We ran transition-state theory on rev-vdW-DF2//r²SCAN+rVV10 on the reaction Mo(CO)6 → Mo(CO)5* + CO at a full inhibitor layer of (dimethylamino)trimethylsilane (bound by SiMe3(NMe2) + H* → SiC3H9* + C2H7N; 2.8 per nm²) on a-SiO2 with an OH site density of 4.1 sites/nm² (10 Pa gas pressure, 1.45 nm² cell) (remark: not checked against measurements; one patch of a glass that a learned potential made; the slab has a lower form; with estimated vibrations) and found that its log10(r_net / s⁻¹) per site at 150 °C, competing reactions neglected is -22.8, its log10(r_net / s⁻¹) per site at 250 °C, competing reactions neglected is -18.5 and its log10(r_net / s⁻¹) per site at 350 °C, competing reactions neglected is -15.6.
We ran HISS on F_O in a-InGaZnO4 (cooling rate 270 K/ps) (O site, original bond lengths Ga–O 1.88 Å, In–O 2.08 and 2.36 Å, Zn–O 2.28 Å, EF at the CBM, referenced to ½F2 and ½O2) (remark: a learned potential made the glass; not checked against measurements; one site in one model) and found that its E_f (q = +1) is -0.47 eV.
When the point defect Cu_C in 4H-silicon carbide (4H structure, copper relaxes away from the quasi-cubic carbon site, net charge +3, 1 × 10^20 defects/cm^3, ignoring scattering by free carriers) is calculated with HSE06 (partly with r²SCAN force constants) + T-matrix and Boltzmann transport (remark: the same calculation in r2SCAN missed its lab check on dopants that give free carriers; from a small supercell, whose images affect the defect strongly), the average phonon-defect scattering rate at 2 THz due to the mass difference only is 0.27 ns⁻¹, the average phonon-defect scattering rate at 3 THz due to the mass difference only is 1.7 ns⁻¹, the average phonon-defect scattering rate at 4 THz due to the mass difference only is 7.2 ns⁻¹, the average phonon-defect scattering rate at 6 THz due to the mass difference only is 110 ns⁻¹, the average phonon-defect scattering rate at 8 THz due to the mass difference only is 120 ns⁻¹ and the average phonon-defect scattering rate at 12 THz due to the mass difference only is 56 ns⁻¹.
When the etch step *Ga + *NH2 + HF(g) → *Ga-F + NH3(g) (HF turning NH2 into NH3; once the site has reacted with 2 HF) on GaN(10-10) (clean surface) (A_cell = 0.99 nm²) is calculated with rev-vdW-DF2//r²SCAN+rVV10 (remark: not checked against measurements; a better way to the gas may need less), the desorption energy E_des of the volatile product is 1.73 eV.
We ran r²SCAN+rVV10 on ZB ZnO containing 58.3% magnesium (cation basis) (zero stress, one Mg28Zn20O48 special quasirandom structure (SQS)) and found that its crystal volume per cation-sublattice site is 23.47 Å³.
When wurtzite-structure AlN with 8.33% of its cation sites occupied by Lu ((0001) film, +2% biaxial strain, one Al44Lu4N48 SQS, lowest-barrier unconstrained switching path found, 48 f.u.) is calculated with r2SCAN (remark: not checked against measurements), the activation barrier for ferroelectric switching is 68.5 meV per formula unit.
We ran r2SCAN on an In atom (with a share of the trapped electrons; neighbours O at 2.09, 2.12 and 2.21 Å; nearest metal Ga at 2.56 Å; 6.19 Å from the defect) at interstitial H (charge -1; as a hydroxyl; nearest metals Zn at 2.3 Å, Ga at 2.4 Å, Zn at 2.9 Å, In at 2.9 Å and Ga at 3.0 Å) in a-InGaZnO (In:Ga:Zn = 1:2:1) (remark: a learned potential made the glass; metals trap two of the electrons, and in HSE06 such forms are almost never as stable as charge +1; includes a lasting rearrangement of the glass) and found that its number of s electrons gained within the atom's sphere on introducing the defect is 0.16.
When V_O–H complex near the a-HfO2/a-InGaZn4O7 interface (d_int = 0.6 Å (in a-InGaZn4O7, from interface #1)) is calculated with HISS (remark: one site in one model; a nearby site is lower; a lower state of another sort isn't counted; includes a wider rearrangement of the stack; a lower structure may be missing; the passivant doesn't stay bonded at the defect; its depth differs with its charge; not checked against measurements), the energy released on binding a free H atom, with the defect in charge state +2 both before and after is 1.27 eV, the energy released on binding a free H atom, with the Fermi level at the valence-band maximum of amorphous InGaZn4O7 is 7.14 eV, the H binding energy with EF at midgap of a-InGaZn4O7 (free-atom reference, positive = bound) is 5.44 eV and the binding energy with respect to atomic H (positive = exothermic binding) at EF = EC of amorphous InGaZn4O7 is 3.75 eV.
When F segregated at the Σ3 (111)[1-10] symmetric tilt grain boundary in fcc Rh (Γ = 1/0.75 atoms/nm²) is calculated with r2SCAN (remark: not checked against measurements; the host has moments that may be an artifact), the ΔE_seg,FS from substitutional bulk Rh, solute in as-cleaved position, negative if bound is -2.75 eV.
We ran PBEsol on wurtzite-structure AlN with 16.7% of its cation sites occupied by Sc ((0001) film, +1% biaxial strain, one Al40Sc8N48 SQS, lowest-barrier unconstrained switching path found, 48 f.u.) (remark: not checked against measurements) and found that its activation barrier for ferroelectric switching is 71.6 meV per formula unit.
When SiHF3 adsorbed on the Mo (110) facet is calculated with RPBE//rev-vdW-DF2 (remark: the same calculation in rev-vdW-DF2 missed its lab check; some starts fell apart, so it may be short-lived), the energy of adsorption (negative = exothermic) is 0.18 eV and the formation energy relative to HF(g), SiH4(g) and H2(g) is -3.34 eV.
When N-doped 2H-WS2 (P63/mmc) with 1.56% of S sites substituted (5.7×10²⁰ cm⁻³) (layered bulk, periodic dopants (q = 0), undoped r2SCAN+rVV10 cell, w/o SOC) is calculated with LAK on r²SCAN+rVV10 geometries (remark: not checked against measurements), the energy of the conduction valley at 0.25 of the way from K to H relative to the band edge (undoped host) is 0.164 eV and the change on doping in the energy of the conduction valley at 0.25 of the way from K to H relative to the band edge is -0.064 eV.
We ran transition-state theory on r²SCAN+rVV10 on the reaction MoCl5 → MoCl4* + Cl* at a full inhibitor layer of butanal (bound by butanal → C4H7O* + ½ H2; 5.6 per nm²), less one molecule per cell, on pristine (100) surface of TiN (10 Pa gas pressure, 1.78 nm² cell) (remark: not checked against measurements; from a constrained structure, not a true saddle; its electronic state is in doubt; the adsorbed precursor is ionized, so this holds only at about one per cell; with estimated vibrations) and found that its log10(ν / s⁻¹) of the reaction out of the adsorbed state at 400 °C is 10.8 and its base-10 logarithm of the unimolecular rate constant from the adsorbed state in s⁻¹ at 400 °C is 8.1.
We ran ωB97X-D3(BJ) on the gas-phase reaction CH3C(O)OH + Si(OCH3)(OSiH3)3 → Si(OH)(OSiH3)3 + CH3OC(CH3)O (second reactant: a molecular model of a methoxy group; surface modeled: silica) and found that its r_H–O (new bond in product 1) is 0.96 Å, its Mayer bond order of the first product's new hydrogen–oxygen bond is 0.93, its newly formed C–O bond distance in product 2 is 1.43 Å, its Mayer bond order of the new C-O bond in the second product is 0.89 and its Hirshfeld (stockholder) charge on the reaction-centre C of the second product is -0.03 e.
When an O atom (bonded to 1 In, 1 Ga and 1 Zn; 3.61 Å from the defect) at an O vacancy (charge 0; the missing O was bonded to 2 In and 1 Ga; nearest metals Ga at 1.6 Å, In at 1.8 Å, In at 1.9 Å, In at 3.1 Å and Ga at 3.3 Å) in a-InGaZnO (In:Ga:Zn = 4:2:3) is calculated with r2SCAN (remark: such values missed their lab check; a learned potential made the glass), the ¹⁷O C_Q is 4.65 MHz and the electric field gradient asymmetry parameter is 0.23.
We ran r²SCAN+rVV10 on single Ag atom on suspended pristine single-layer 1H-MoS2, 4% biaxial tension applied (at its final position after adsorption) (remark: the spin state depends on the k-mesh) and found that its Ag magnetic moment (Hirshfeld) is 0.00 μB and its N↑ − N↓ is 1 μB.
When the formation of the SnHCl⁺/Cl⁻ ion pair (cation rearranged) in electron collisions with free SnHCl2 molecules is calculated with CCSD(T)//ωB97X-D3(BJ) (remark: not checked against measurements), the thermochemical onset at 0 K is 7.41 eV.
When the point defect Rh_Zr in m-zirconia (N↑ − N↓ equivalent to 1 μB at q = -4 and 0 μB at q = -5, higher-lying local minimum at q = -5) is calculated with DD-r²SCAN (remark: one charge is never the lowest (negative U); it has rearranged away from the named sites; a lower electronic state was found; one vibration describes it poorly; such values missed their lab check), the dimensionless Huang–Rhys coupling constant S for the defect relaxing in charge state -4 from its charge -5 geometry is 74, the ħΩ (charge -4, -4/-5 configuration coordinate) is 16 meV, the dimensionless Huang–Rhys coupling constant S for the defect relaxing in charge state -5 from its charge -4 geometry is 80 and the ħΩ (charge -5, -4/-5 configuration coordinate) is 20 meV.
We ran HSE06 on interstitial Mn in h-BN [P63/mmc] (remark: a lower state may be missing; this method missed its lab check on levels) and found that its luminescence band width at 300 K for capture of an electron by the defect with charge +2 is 0.53 eV.
We ran HSE06 ΔSCF on r²SCAN geometries on a Ga atom (with a share of the trapped electrons; neighbours O at 1.92, 1.97 and 1.98 Å; nearest metal Ga at 2.54 Å; 2.86 Å from the defect) at interstitial H (charge -1; as a hydroxyl; nearest metals Zn at 2.4 Å, Ga at 2.4 Å, Ga at 2.9 Å, Ga at 3.1 Å and Ga at 3.6 Å) in amorphous Ga-Zn oxide (Ga:Zn = 5:1) (remark: not checked against measurements; a learned potential made the glass; metals trap two of the electrons, and in HSE06 such forms are almost never as stable as charge +1; includes a lasting rearrangement of the glass; without the cell's charged background, about 0.2 eV higher per unit of positive charge) and found that its Ga 2p core-level binding energy shift relative to the Ga average in the defect-free film is -1.05 eV.
We ran LDA on PBEsol geometries on W80O20 in amorphous form (prepared by the melt-quenching technique) (remark: a learned potential made the glass) and found that its DOS at EF is 0.61 states/(eV atom).
When a peroxide defect (q = +2) formed by hole self-trapping in amorphous In-Zn oxide with In:Zn = 1:3 (residing within a few Å of oxygen at the upper edge of the valence band, initially 1.91, 1.93, 1.97 and 2.18 Å from its bonded zinc atoms) is calculated with HSE06 (relaxed in HSE06) (remark: a learned potential made the glass; not checked against measurements, and a related check on crystals missed; one site in one model), the effective Hubbard correlation energy U of the defect is -0.37 eV.
We ran r²SCAN ΔSCF on r²SCAN+rVV10 geometries on an F atom (bonded to Si of the surface) of reacted NF3 (split into N (on Si) and 3 × F (on Si)) on dimerized Si(100) (2×1) fully covered by OH/H pairs, one per dimer, with the OH groups in line along one side of the row (at a coverage of 0.85/nm²) (remark: not checked against measurements; other products may be lower) and found that its F 1s CLS vs. N-bonded F in gas-phase NF3 is -4.97 eV, its F 1s CLS in the initial-state approximation, relative to F bonded to N in isolated NF3 molecules is -3.30 eV and its electronic relaxation part of the fluorine 1s XPS shift, referenced to F attached to N in NF3 vapour is -1.67 eV.
We ran LC-ωPBE-D3(BJ)/SMD//B3LYP-D4 on W-O bond breaking by F⁻(aq) in WO3 modeled as a WO2(OH)-OWO2OH cluster (3 additional explicit waters, etchant concentration 1 mol/L, via initial coordination of the entering group to the metal) (remark: this method missed its lab check; the metal has fewer neighbors than in many solids, so may react far more easily than its film; the metal may hold too few waters; ωB97M-V's barriers on metals are below measured ones; forms with a further bridge, which can be much lower, were left out) and found that its Gibbs energy of activation at 25 °C taken as the largest increase from the reactants or any preceding minimum is 38.6 kJ/mol and its log10 of the reaction rate per bond in 1/s from the Eyring equation at 25 °C with 1 M etchant is 6.0.